Computed values

When the ligand transfer F* + BBr3 → Br* + BFBr2, which hands Br to a top In atom (originally bonded to 6 F) on InF3(01-12) (1.17 nm² cell) is calculated with r2SCAN+rVV10, the length of the new Br-In bond in the product is 2.69 Å.